{"formula": "MgSc4P4S", "sg": "I4/mmm, no. 139", "xc": "r2SCAN meta-GGA", "magnetic moment [μB/atom]": 0.00}
{"formula": "Sc4Y2Si6O21", "sg": "C2/m, no. 12", "xc": "r2SCAN, Reuss's bound at 300 K", "Reuss bulk modulus at 300 K by r2SCAN [GPa]": 157.5}
{"formula": "Rh4Pd6CdSi5", "sg": "Pm", "xc": "DFT (PBEsol)", "density [g/cm³]": 9.68, "energy above competing phases [meV/atom]": 63, "states at Fermi level [per eV per atom]": 0.24}
{"formula": "Ti4ON4", "sg": "I4/mmm, no. 139", "xc": "r2SCAN meta-GGA", "density [g/cm³]": 4.83, "energy above competing phases [meV/atom]": 45, "cohesive energy [eV/atom]": 6.58, "states at Fermi level [per eV per atom]": 0.26}
{"formula": "Ta3Se2", "sg": "I4/mmm, no. 139", "xc": "r2SCAN+rVV10, from the optical spectrum", "plasma energy of the free electrons [eV]": 4.37}
{"formula": "W2OsTe4", "sg": "P-1, no. 2", "case": "temperature: 300", "xc": "r2SCAN+rVV10", "lattice thermal conductivity along c at 300 K by the Boltzmann equation in r2SCAN [W/(m K)]": 6.40}
{"formula": "LiMg3HgAuAl2O8", "sg": "P2/m", "xc": "r2SCAN+rVV10", "magnetic moment [μB/atom]": 0.00}
{"formula": "TaAg3Te4", "sg": "P-43m, no. 215", "case": "temperature: 600, bands: hse06, carriers: electrons, doping: 19", "xc": "strained cells' levels (r2SCAN, without spin-orbit coupling)", "electrons' deformation potential [eV]": 2.2}
{"formula": "Hf12AlMg3C4N12", "sg": "Im-3m, no. 229", "xc": "r2SCAN meta-GGA", "volume [Å³/atom]": 11.5}
{"formula": "Sn2SrSb2", "sg": "R-3m, no. 166", "xc": "rev-vdW-DF2", "formation energy [eV/atom]": -0.46}
{"formula": "AgCs5Si3Te9", "sg": "P213, no. 198", "xc": "r2SCAN+rVV10", "bulk modulus [GPa]": 10}
{"formula": "strontium tungsten oxide (SrWO4)", "sg": "I41/amd, no. 141", "xc": "r2SCAN+rVV10", "calculated band gap [eV]": 5.01}
{"formula": "TaMnBa2O6", "sg": "I4/mmm, no. 139", "xc": "r2SCAN+U", "bulk modulus [GPa]": 147}
{"formula": "BiNa3Se3", "sg": "Pnma, no. 62", "xc": "DD-r2SCANH with spin-orbit coupling", "excess of the least direct gap over the band gap by DD-r2SCANH [eV]": 0.13}
{"formula": "(142)-oriented AlBe3PSe3 surface", "sg": "Pmn21, no. 31", "xc": "r2SCAN meta-GGA", "surface energy [J/m2]": 0.69}
{"formula": "YCsP2Se6", "sg": "P312, no. 149", "xc": "r2SCAN+rVV10", "density [g/cm³]": 3.61, "energy above competing phases [meV/atom]": 59, "cohesive energy [eV/atom]": 3.75}